First-principles data

intermetallic NbCd in Pmma, no. 51; r2SCAN meta-GGA; maximum first-shell bond length around cadmium: 3.161 Å
CdSbSnBr in Pmmn, no. 59, uniaxially strained by -0.75% along [010]; DFT (PBEsol); maximum first-shell bond length around cadmium: 2.989 Å; mean lateral strain ε$_{lat}$: 0.286 %